[PBE0-D3(BJ)/SMD//B3LYP-D4] hydrolysis of the Ge-Ge bond in Ge(OH)₂F-GeH₃ (a cluster model of germanium) in aqueous solution, associative mechanism, in pure water, 3 extra water molecules treated explicitly (remark: this method missed its lab check; in ωB97M-V/SMD it lies below a neighboring minimum, so is no barrier from that side): Gibbs free energy of TS3 (H transfer) relative to the separated reactants at 25 °C = 148.2 kJ/mol
[r2SCAN+rVV10] (0001) surface of β-Si₃N₄ bearing 6.0 NH₂ and 6.0 NH per square nanometer, band of the symmetric N-C stretch of CH3 bonded to N (mixed with the rock of CH3 bonded to N; 2 modes per cell) at the reacting site after the step N-H* + SiMe2(NMe2)2 → N-SiMe(NMe2)2* + CH4, 1.5 nm² per periodic cell (remark: the product may have lower forms): participation of the named motion in the band = 60 %
[r2SCAN+rVV10 on r2SCAN geometries] O-modified Ge(100) (6.3 O atoms/nm² added to the clean p(2×2) buckled-dimer surface), recoil ejection of GeO from the surface, kick along the outward normal to the group GeO as a whole with ligands that it shared with its neighbours, which has 1 Ge-O and 1 O-Ge bonds to the surface and whose Ge is outermost, 1.28 nm² cell at 0 K (remark: the same calculation in r2SCAN missed its lab check on differences between elements' cohesive energies): frozen-geometry removal energy E_rem of neutral GeO = 5.90 eV
[HSE06-D3(BJ)//r2SCAN+rVV10 with a ωB97M-V cluster correction] SiO₂ (amorphous, free surface OH: 1.4 nm⁻²), etch step (*O)SiF3 + HF(g) + NH3(g) → *OH + NH3(g) + SiF4(g) (HF breaking the last Si-O back bond, with NH3 as the proton's relay; once the site has reacted with 2 HF), initial d(Si-F) = 1.56, 1.57, 1.58 Å and d(Si-O) = 1.59 Å at the reacting Si, 1.59 Å bond broken, cell area 1.45 nm² (remark: not checked against measurements; one patch of a glass that a learned potential made; one site of one small amorphous model; the product is barely a minimum; the surface is metastable, as it has a lower form): reaction energy ΔE_r (free reactants to adsorbed products, desorption excluded) = -1.01 eV, energy required to desorb both gaseous products = 1.11 eV
[r2SCAN+rVV10//rev-vdW-DF2] decomposition of CH₃CH(CH₃)OH* to CH₃C(CH₃)OH* + H* over Mo(110) in the presence of coadsorbed cyclopentadienyl (Cp) at 2.3 nm⁻², slab cell with a surface area of 1.75 nm² (remark: the same calculation in rev-vdW-DF2 missed its lab check on clean surfaces' barriers; the clean surface's cell may differ in width): ΔE_TS relative to the clean surface (gas-phase reference for both) = 0.34 eV
[ωB97M-V/SMD//B3LYP-D4] the aqueous cleavage of the Hf-O bond of HfF3-OHf(OH)3 (a cluster model of HfO2) by HCl, 3 further explicit waters, etchant at 1 mol/L, its parts already together, a path on which the metal first binds the new group (remark: this method missed its lab check; includes the metal's uptake of water; the metal may hold too few waters; forms with a further bridge, which can be much lower, were left out): Gibbs free energy of the reactant complex relative to the separated reactants at 25 °C = -134.5 kJ/mol, ΔG‡(TS1) vs. separated reactants (Hf–Cl formation, 25 °C) = -101.8 kJ/mol, ΔG(INT) relative to isolated reactants (bond unbroken, new metal-bound group other than H₂O, T = 25 °C) = -161.9 kJ/mol, Gibbs free energy of TS2 (Hf–O bond cleavage) relative to the separated reactants at 25 °C = -96.1 kJ/mol, ΔG of the product complex vs. separated reactants (25 °C) = -115.3 kJ/mol
[r²SCAN] hexagonal Hf (space group P6₃/mmc, no. 194), substitutional Os dopant (Os_Hf) (remark: not checked against measurements): E_sol(Os) vs. bulk Os = 0.25 eV
[r²SCAN] AlP:Te (F-43m, N_Te = 7.6×10²⁰ cm⁻³, 3.12% of P sites), periodic neutral impurities, r2SCAN lattice of the undoped host (remark: the same calculation in HSE06 missed its lab check): spin-orbit correction to the optical effective mass m*_opt in a rigid-band model of the pristine host at equal electron density = 0.0 %
[HISS] rutile TiO₂ (space group P4₂/mnm, no. 136), Cu-for-Ti substitution (Cu_Ti), total spin moment of 3 μB in the 0 charge state and 2 μB in the -1 charge state (remark: the same atoms are lower as another defect; depends on the cell's size; such values missed their lab check): vertical transition energy for radiative electron capture, initial charge state 0 = 2.02 eV
[GGA-PBEsol] Os monomer at an A step, the kind with square microfacets, on Os(0001) (remark: the same calculation in r2SCAN+rVV10 missed its lab check on barriers): step-descent barrier by hopping, from the upper step edge = 1.172 eV, ΔE_ES for the hopping mechanism, E_TS(descent) − E_TS(terrace) = -0.014 eV
[r2SCAN+rVV10] 4H-SiC(0001) with H on all other sites, reaction H(g) + CH3* → CH2* + H2(g) (abstraction by a radical) at a surface Si atom, H adsorbed on a neighbouring Si atom, 0.98 nm² slab cell (remark: this method missed its lab check on barriers): energy barrier measured from the adsorbed state = 0.33 eV, E_TS − E(separated reactants) = 0.25 eV, activation energy of the reverse reaction starting from the adsorbed products = 0.50 eV, overall energy barrier including desorption (largest rise from any state to a later one) = 0.33 eV
[HSE] cubic MgO (space group Fm3̄m, no. 225), B-for-Mg substitution paired with a Ti-for-Mg substitution (B_Mg–Ti_Mg), charge +1, spin 1, about C1 symmetry, nucleus: O with 1 B at 1.39 Å, 3 Mg at 2.11 to 2.26 Å and 1 Ti at 2.25 Å, 2.25 Å from the atom with the most spin: principal component of A(¹⁷O) with the smallest absolute value = -1.68 MHz, intermediate-magnitude principal value of the ¹⁷O hyperfine tensor = -3.50 MHz, ¹⁷O HFC principal value A_ii (greatest in magnitude) = -4.31 MHz, core contribution to the ¹⁷O Fermi contact term = 0.34 MHz